Te2O5 (space group P21) by HSE06 with spin-orbit coupling where it matters, at 300 K -> hole density-of-states effective mass (HSE06) 4.76 m_0
chalcopyrite CdSnP2 by HSE06 with spin-orbit coupling where it matters, at 300 K -> hole density-of-states effective mass (HSE06) 0.43 m_0
orthorhombic ZnGeN2 (space group Pna21) by HSE06 with spin-orbit coupling where it matters, at 300 K -> hole density-of-states effective mass (HSE06) 1.57 m_0
Ca3GaAs3 (space group Pnma) by HSE06 with spin-orbit coupling where it matters, at 300 K -> hole density-of-states effective mass (HSE06) 0.38 m_0
zinc-blende CdS (space group F-43m) by HSE06 with spin-orbit coupling where it matters, at 300 K -> hole density-of-states effective mass (HSE06) 1.62 m_0
Cd2AsBr (space group I-42d) by HSE06 with spin-orbit coupling where it matters, at 300 K -> hole density-of-states effective mass (HSE06) 3.38 m_0
Tl3In5Se8 (space group P422) by HSE06 with spin-orbit coupling where it matters, at 300 K -> hole density-of-states effective mass (HSE06) 0.65 m_0
Ba4P2O (space group Cmce) by HSE06 with spin-orbit coupling where it matters, at 300 K -> hole density-of-states effective mass (HSE06) 1.20 m_0